Computed values

formula & space group & functional & result \\
\hline
spinel cadmium gallate & - & r2SCAN & conduction-band density of states effective mass 0.24 m_0; minimum directional electron effective mass 0.24 m_0; effective electron mass mn* in the direction of largest mass 0.24 m_0; splitting between the lowest and next conduction bands at the conduction band minimum 4.33 eV; valence-band DOS effective mass 12.84 m_0; minimum eigenvalue of the hole effective-mass tensor 1.72 m_0 \\
LiTlC4O4 & I-4, #82 & HSE06, on the structure from r²SCAN & HSE06 electronic dielectric constant 3.26 \\